Cd₇S₃Se₂Te₂ (Imm2), +1% biaxial strain in the (010) plane, other dimensions held by PBE+D3(BJ) → direction-averaged hole mass mh (harmonic mean) 0.402 m₀
CuP₂ (P2₁/c), +0.75% shear strain between [010] and [001] by GGA-PBE (remark: doubtful) → direction-averaged hole mass mh (harmonic mean) 0.412 m₀
Cs2MnF6 (Fm-3m) by r²SCAN → direction-averaged hole mass mh (harmonic mean) 4.982 m₀, largest local spin magnetic moment μ_spin 2.780 μB
LaYAl₂O₆ (P4/mmm) by PW91 (remark: doubtful) → direction-averaged hole mass mh (harmonic mean) 0.838 m₀
AlCl₃, freestanding sheet by GLLB-SC (remark: doubtful) → direction-averaged hole mass mh (harmonic mean) 1.516 m₀
ordered MoSe₀.₅Te₁.₅ (P6̄m2), P3m1 order with 15% unlike pairs by rev-vdW-DF2 (remark: doubtful: the gap is so narrow that the bands may be inverted) → direction-averaged hole mass mh (harmonic mean) 0.973 m₀
ordered Ge₀.₁₂₅Si₀.₈₇₅C (R3m), -1% uniaxial strain along [0001] by GFN1-xTB (tight binding) → direction-averaged hole mass mh (harmonic mean) 0.974 m₀
ordered Cd₀.₂₅Zn₀.₇₅O (Cm) by GGA-PBE → direction-averaged hole mass mh (harmonic mean) 0.255 m₀
CdMnSeTe (Cm) by GGA-PBEsol (remark: doubtful) → direction-averaged hole mass mh (harmonic mean) 0.365 m₀
AlAsO₄ (P3₁21) by GGA-PBEsol (remark: doubtful) → direction-averaged hole mass mh (harmonic mean) 4.029 m₀
Cd3HgTe4 (Pm), +1.5% uniaxial strain along [010] by GGA-PBE (remark: doubtful: the gap is so narrow that the bands may be inverted) → direction-averaged hole mass mh (harmonic mean) 0.069 m₀
Au₃AsSe₃ (R3c) by SCAN → direction-averaged hole mass mh (harmonic mean) 1.051 m₀
YNbO₄ (P4̄m2) by TPSS (remark: doubtful) → direction-averaged hole mass mh (harmonic mean) 1.380 m₀
Sc₂Se₂Te, freestanding sheet, +3.6% biaxial strain in its plane by r²SCAN → direction-averaged hole mass mh (harmonic mean) 0.227 m₀, energy relative to the unstrained structure 22.91 meV atom⁻¹, avg. in-plane σ2D (tension > 0) 3.458 N/m
Ba₂TiSnO₆ (P4/mmm) by PBEsol+U (remark: doubtful) → direction-averaged hole mass mh (harmonic mean) 1.082 m₀
ordered Hf₀.₅Zr₀.₅O₂ (Pmmn) by revTPSS (remark: doubtful) → direction-averaged hole mass mh (harmonic mean) 1.220 m₀